When F-terminated bixbyite In2O3(111) (fluorinated, 3.4 bridging F nm⁻²) with an additional 1.1 HF nm⁻² adsorbed (periodic surface cell, 1.78 nm² in area) is calculated with r²SCAN+rVV10 (remark: a rebuilt layer, which a real surface needn't reach; from a provisional projection), the mean ICOHP for F-In pairs where the added F binds to 1 In is -4.68 eV and the mean BO(F–In) by ICOBI, added F bonded to 1 In is 0.47.